DFT results

According to SG4, GaHfZn (space group Imma) (using the HfGaAl cell parameters) has a density of states N(E) averaged over approximately E<sub>F</sub> ± 0.2 eV of 0.564 states/eV per atom.